Compound; Symmetry; Case; Theory; Remark; Result
AlN(0001), with NH2 on three in four of the top Al atoms and NH3 on the rest, carrying the product of N-H* + Mo(NtBu)2(NMe2)2 → N-Mo(NtBu)2(NMe2)* + HNMe2; -; reaction Mo(NtBu)2(NMe2)* + H2 → MoH(NtBu)2* + HNMe2, A = 1.00 nm², P = 10 Pa; transition-state theory on HSE06-D3(BJ)//r2SCAN+rVV10; "not checked against measurements; the adsorbed and transition states count from slightly different forms of the surface; the polar slab has an unscreened field; the precursor's own reaction is doubtful; the reference surface relaxed to a lower form"; "Arrhenius Ea of the reaction from the adsorbed state at 250 °C 1.75 eV; log10 of the forward rate constant from the adsorbed state (s⁻¹) at 250 °C -7.6"
O vacancy with added 2 F near the interface of amorphous Al2O3 on β-Ga2O3(-201); -; 1.1 angstroms inside the Al2O3 (amorphous) from interface 1; r2SCAN; "one site in one model; not checked against measurements"; binding energy (positive if bound) relative to 2 separate atoms of interstitial F 5.2 Å into the amorphous Al2O3 (Fermi level at the CBM of β-Ga2O3) 4.23 eV
clean Ir(111) surface; -; "C atom (in C2H6N; bonded to 3 H and N; one of 2 alike) of the adsorbed product of the step SiMe3* → SiMe2* + Me* (earlier: SiMe3(NMe2) dissociates at its bond to NMe2), coverage = 0.98/nm2"; r2SCAN on r2SCAN+rVV10 geometries; the product may have lower forms; "Q_Bader of C (ground state) 0.30 e; C Bader charge (core-hole state, incl. hole charge) -0.76 e; change in adsorbate Bader electron population from the ground state to the core-hole state (overestimates electron transfer) 0.62"
bare Cu(111); -; "reaction Ru(EtCp)2 → Ru(EtCp)* + EtCp* (Ru(EtCp)2 = bis(ethylcyclopentadienyl)ruthenium) at a full inhibitor layer of trichloro(propyl)silane (bound by Si(nPr)Cl3 → SiC3H7Cl2* + Cl*; 2.0 per nm²), less one molecule per cell,, 1.48 nm² cell, gas at 10 Pa"; transition-state theory on rev-vdW-DF2//r2SCAN+rVV10; "not checked against measurements; an unconfirmed saddle; the inhibitors move aside, over an unknown barrier; with estimated vibrations"; log10 of the forward rate constant from the adsorbed state (s⁻¹) at 250 °C 3.0
In substitutional at the S site of freestanding single-layer 2H-WS2; -; -; rev-vdW-DF2; such values missed their lab check; "(1+/0) level relative to the valence band maximum 0.62 eV; (1+/0) level's depth below the conduction band minimum 1.25 eV; vacuum-aligned ε(+1/0) -5.31 eV; (0/1−) level relative to the valence band maximum 1.70 eV; (0/1−) level's depth below the conduction band minimum 0.17 eV; vacuum-aligned ε(0/-1) -4.23 eV"
β-silicon carbide; -; Mo on the C site (MoC), q = +2, Mo relaxed off-site, no electron–phonon scattering, defect density 1e20 cm⁻³, T = 300 K, relaxation time approximation; r2SCAN + T-matrix and Boltzmann transport; "this method missed its lab check on dopants that give free carriers; the defect's scattering is probably a little low; may not be converged in the phonon mesh"; "phonon frequency f_50 at 50% of the accumulated κph 1.9 THz; phonon mean free path ℓ at which the normalised accumulated κ is 50% 3100 nm"
NiCl2(10-14); -; reaction Ni(OH)* + Cl* + H2O(g) → Ni(OH)2* + HCl(g) at a top Ni atom (originally bonded to 5 Cl), 1.44 nm² cell; r2SCAN+rVV10; not checked against measurements; reaction energy of ligand uptake 0.39 eV
Zn-site Hf with added H close to the a-Al2O3/a-InGaZn4O7 interface; -; 2.3 angstroms inside the InGaZn4O7 (amorphous) from interface 1; r2SCAN; "one site in one model; not checked against measurements"; "binding energy Eb referenced to an isolated H atom, positive for a bound state, with the defect charge unchanged at +2 -0.02 eV; hydrogen binding energy (positive when bound, relative to the free atom) for EF at the top of the valence band of amorphous InGaZn4O7 3.82 eV; energy gain on capture of a free H atom (positive if bound), Fermi level at the centre of the a-InGaZn4O7 gap 3.16 eV; energy required to remove the H atom to a free atom, with the Fermi level at the CBM of amorphous InGaZn4O7 2.50 eV"
monoclinic HZO (HfZrO4); Pc; Ga on the Hf site neighboring N on the O site (GaHf–NO), polar orthorhombic phase, Hf and Zr in alternate (001) planes, charge -2, on the O site with 2 Hf at 2.12 to 2.24 Å and 2 Zr at 2.15 to 2.26 Å, atom: Ga with 4 O at 1.94 to 2.30 Å and 1 N at 1.95 Å, part of the defect; HSE06 ΔSCF on r2SCAN geometries; such values missed their lab check, which had only other elements; Ga 2p core-level binding energy shift relative to substitutional Ga on the Hf site in charge state -1 -0.45 eV
dissociation of adsorbed N(CH3)2 into adsorbed CH3NCH2 and H on the Al/Rh-terminated RhAl(110) surface; -; -; optB88-vdW//rev-vdW-DF2; not checked against measurements; reaction energy for separately adsorbed reactants and products 0.02 eV
hydroxylated MgO(111), with 13.1 bridging OH per nm²; -; band of the symmetric C-H stretch of CH3 bonded to Si (3 modes per cell) at the reacting site after the step O-H* + SiMe3(NMe2) → O-SiMe3* + HNMe2, lateral cell size 0.9 nm²; r2SCAN+rVV10; "such values missed their lab check in r2SCAN+rVV10; the product may have lower forms"; "harmonic wavenumber of the lowest mode in the band 2992 cm^-1; harmonic frequency ω of the band's highest-frequency mode 2996 cm^-1"
tetragonal P42/nmc HfO2 with Ti substituting 12.5% of the cations; -; in-plane lattice fixed to the polar phase's (111) plane at 0% biaxial strain, most stable orientation of this phase, one Hf28Ti4O64 special quasirandom structure; LDA; "not checked against measurements; the tetragonal cell is distorted, and is tetragonal only on average"; computed energy gap (counting any defect levels) 3.24 eV
O-covered Mo(110) (0.50 ML, threefold sites, 2×1); -; "C atom (in C6H8Ru; bonded to H, 2 C and Ru; one of 4 alike) of reacted (benzene)(1,3-cyclohexadiene)ruthenium (split into C6H8Ru (on Mo and O) and C6H6 (with no bond to the surface)), coverage = 0.89/nm2"; RPBE ΔSCF on r2SCAN+rVV10 geometries; "its lab check passed, but had no case like this; other products may be lower"; C 1s binding energy (referenced to the Fermi level, calibrated to one measured line) 284.29 eV
substitutional Ag on the B site (Ag_B) in freestanding monolayer h-BN; -; -; dielectric-dependent range-separated hybrid r2SCAN; "the conduction band edge is a weakly bound state; such values missed their lab check"; "(1+/0) level's depth below the conduction band minimum 6.82 eV; (0/1−) level's depth below the conduction band minimum 3.22 eV; (1−/2−) level's depth below the conduction band minimum 0.78 eV"
two-atom system of uncharged Tc and Ru in free space; -; Φ = V/VC, with VC the bare-nucleus Coulomb repulsion, lowest electronic state found; scalar-relativistic r2SCAN; "not checked against measurements; r2SCAN's free Tc atom has a configuration that isn't the lowest in CCSD(T)"; "screening function Φ(R = 1 Å) 0.00665; screening function Φ(R = 1.1 Å) 0.00431; screening function Φ(R = 1.2 Å) 0.00274; screening function Φ(R = 1.3 Å) 0.00167; screening function Φ(R = 1.4 Å) 0.000954; screening function Φ(R = 1.5 Å) 0.000475"
reactant complex of the gas-phase oxygen transfer Ru(dmbd)(CO)2 + N2O → RuO(dmbd)(CO)2 + N2; -; "singlet; dmbd: 2,3-dimethylbutadiene"; PW6B95-D3(BJ)//ωB97X-D3(BJ); not checked against measurements; enthalpy relative to the separated reactants at 298 K -53.7 kJ/mol